DFT results

Calculations on ZrCuSi [No. 62] with DFT-r2SCAN yield a ρλ along the worst axis of 24.8 ×10⁻¹⁶ Ω m².
With r2SCAN+rVV10, we obtain for La6Sb5Te [No. 12] a ρλ along the worst axis of 47.4 ×10⁻¹⁶ Ω m².
Calculations on Ca3Te2 [No. 166] with r2SCAN+rVV10 yield a ρλ along the worst axis of 699 ×10⁻¹⁶ Ω m².
Calculations on La2CuZn3Ga4 [No. 115] with DFT-r2SCAN yield a ρλ along the worst axis of 22.3 ×10⁻¹⁶ Ω m².
With DFT-r2SCAN, we obtain for Y6GeSi2Se3 [C2/m] a ρλ along the worst axis of 81.9 ×10⁻¹⁶ Ω m².
Calculations on SrAlP [No. 62] with DFT-r2SCAN yield a ρλ along the worst axis of 406 ×10⁻¹⁶ Ω m².
Calculations on SrNbIr2Al [No. 119] with DFT-r2SCAN yield a ρλ along the worst axis of 16.8 ×10⁻¹⁶ Ω m².
Calculations on HfIrAl [No. 63] with DFT-r2SCAN yield a ρλ along the worst axis of 19.3 ×10⁻¹⁶ Ω m².
With DFT-r2SCAN, we obtain for Pd8Te2Se [No. 12] a ρλ along the worst axis of 29.9 ×10⁻¹⁶ Ω m².
With r2SCAN+rVV10, we obtain for La6SnSe5 [C2/m] a ρλ along the worst axis of 23.0 ×10⁻¹⁶ Ω m².
Calculations on Sc5Co2Ag [No. 140] with DFT-r2SCAN yield a ρλ along the worst axis of 28.1 ×10⁻¹⁶ Ω m² and a degree of transport spin polarisation of 26 %.
Calculations on La3PuS4 [No. 12] with DFT-r2SCAN yield a ρλ along the worst axis of 48.4 ×10⁻¹⁶ Ω m².